DFT results

PBEsol gives Pt2CoRh6 [C2/m] (remark: without LO-TO splitting) a highest zone-center phonon of 240 cm⁻¹.
HISS gives Mo2As3 [C2/m] a calculated band gap of 0.00 eV.
HSE06 gives Pd incorporated on the Ag sublattice (next to 3 In and 6 Sr) in InAgSr [P31m] (1 in 9) a substitution energy of -1.01 eV.
HISS gives a (101)-oriented surface of AlAu2Pd2 [I4/mmm] (8.6 Å film) (remark: doubtful: it includes the strain energy of another functional's geometry) a surface energy of 1.46 J/m².